Within r2SCAN, the (110) face of B2 VRu in Pm$\bar{3}$m, No. 221 (8.4 Å thick film) is found to have a mean distance to the nearest neighbour of 2.511 Å, a distance between the film's outermost nuclei of 6.476 Å and a shortest distance between two atoms of 2.431 Å.
The (10$\bar{1}$0) face of hexagonal TiMoSi in P$\bar{6}$2m, No. 189 (5.9 Å thick film) was studied in r2SCAN, where its mean distance to the nearest neighbour equals 2.500 Å, its distance between the film's outermost nuclei equals 4.217 Å and its shortest distance between two atoms equals 2.433 Å.
The (11$\bar{2}$0) face of rhombohedral Ru$_{6}$Pt in R$\bar{3}$m, No. 166 (6.7 Å thick film) was studied in r2SCAN, where its mean distance to the nearest neighbour equals 2.543 Å, its distance between the film's outermost nuclei equals 5.406 Å and its shortest distance between two atoms equals 2.511 Å.
The (110) face of tetragonal FePt$_{4}$Pd$_{4}$ in I4/mmm, No. 139 (11.6 Å thick film) was studied in r2SCAN, where its mean distance to the nearest neighbour equals 2.685 Å, its distance between the film's outermost nuclei equals 9.660 Å and its shortest distance between two atoms equals 2.659 Å.
The (001) face of A15 iron (9.4 Å thick film) was studied in r2SCAN, where its mean distance to the nearest neighbour equals 2.332 Å, its distance between the film's outermost nuclei equals 9.177 Å and its shortest distance between two atoms equals 2.254 Å.
The (100) face of tetragonal Nb$_{6}$MoCr in I4/mmm, No. 139 (6.8 Å thick film) was studied in PBEsol (remark: doubtful: the cells may be in different spin or electronic states, so their differences needn't come from the stated change), where its mean distance to the nearest neighbour equals 2.698 Å, its distance between the film's outermost nuclei equals 4.547 Å and its shortest distance between two atoms equals 2.593 Å.
Within HSE06+D3, a 2D slab of monoclinic SnGeS$_{2}$Se$_{2}$ in Cm, No. 8 (number of layers: 4) is found to have a mean distance to the nearest neighbour of 2.492 Å, a height between the outermost atoms of 21.57 Å and a mean spacing of the layers of 6.201 Å.
Within r2SCAN, the (10$\bar{1}$1) face of hexagonal Ni$_{3}$In$_{2}$ in P6$_{3}$/mmc, No. 194 (8.5 Å thick film) is found to have a mean distance to the nearest neighbour of 2.494 Å, a distance between the film's outermost nuclei of 7.848 Å and a shortest distance between two atoms of 2.366 Å.
Within PBEsol, a (11$\bar{2}$0)-oriented slab of Mg$_{2}$InN (~8 Å thick, indexed on the ordered crystal's axes, outermost In replaced by Tl) is found to have a mean distance to the nearest neighbour of 2.314 Å, a height between the outermost atoms of 6.265 Å and a distance from a replaced site to the nearest atom of the rest of the film of 3.108 Å.
Within r2SCAN, the (10$\bar{1}$0) face of hexagonal Y$_{6}$MnAs$_{2}$ in P$\bar{6}$2m, No. 189 (6.7 Å thick film) is found to have a mean distance to the nearest neighbour of 2.925 Å, a distance between the film's outermost nuclei of 5.336 Å and a shortest distance between two atoms of 2.876 Å.
The (111) face of cubic Ra$_{2}$Sn in Fm$\bar{3}$m, No. 225 (19.6 Å thick film) was studied in HSE06, where its mean distance to the nearest neighbour equals 3.750 Å, its distance between the film's outermost nuclei equals 17.60 Å and its shortest distance between two atoms equals 3.744 Å.
A (11$\bar{2}$0)-oriented slab of La$_{2}$Al$_{2}$Se (~9 Å thick, indexed on the ordered crystal's axes, outermost La replaced by Y) was studied in PBEsol, where its mean distance to the nearest neighbour equals 2.775 Å, its height between the outermost atoms equals 6.731 Å and its distance from a replaced site to the nearest atom of the rest of the film equals 2.890 Å.